First-principles data

* Sc2AlIn3N6 in P1: DFT (PBE) energy of mixing from ScIn2N3 and ScAl2N3 in the Cc structure 21.95 meV/atom
* rock-salt InP in Fm-3m, (001) surface, 13.7 Å film: DFT (PBEsol) surface energy 0.48 J/m2; vs experimental value: InP (F-43m): surface energy 0.86 J/m² (single crystal, (110) face, indentation bend fracture)
* cubic magnesia in Fm-3m: PW91 shear modulus (Hill average) 119.2 GPa, Young's modulus (Hill average) 283.4 GPa, elastic constant C11 273.3 GPa, elastic constant C12 91.11 GPa, elastic constant C44 142.7 GPa, Poisson's ratio (Hill average) 0.189; vs experimental value: shear modulus 130 GPa (rock salt, 293 K), Young's modulus 310 GPa (ceramic, 298 K), C11 286 GPa (periclase, single crystal, 298 K), C12 95 GPa (periclase, single crystal), C44 156.13 GPa (single crystal, 298 K), Poisson's ratio 0.183 (300 K, isotropic average from single-crystal constants)
* tetragonal Ni5Pt4Fe2Mn in P4mm, Au on the Ni site (next to 4 Fe, 4 Ni and 4 Pt), 10% Au-doped: WC density of states within about 0.4 eV of the Fermi level 0.863 states/eV per atom, spin polarisation near the Fermi level -36.45 %, net spin moment of the cell 28.29 μB, largest spin moment on one atom 3.432 μB